formula, space group, system, functional, remark, result
Ru7Co, "P-6m2, No. 187", -, r²SCAN, -, C13 168.8 GPa; C33 610.5 GPa; C44 163.5 GPa; highest spin magnetic moment among all atomic sites 1.784 Bohr magnetons; polycrystalline Poisson's ratio ν (Hill average) 0.256; polycrystalline P-wave velocity 6.800 km s⁻¹
barium metatantalate, "C2/m, No. 12", "(110)-oriented surface, 14.3 Å thick film", HSE, -, ionization potential (IP) 7.60 eV
HgPF6Br, P1, -, HSE12+SOC, -, conduction-band effective mass 0.46 m_0
In6PAsSb4, "P1, No. 1", "Te atom occupying a Sb lattice site (site 3 of 4), site fraction 1/8", HSE, doubtful: it includes the strain energy of another functional's geometry, substitutional energy 0.15 eV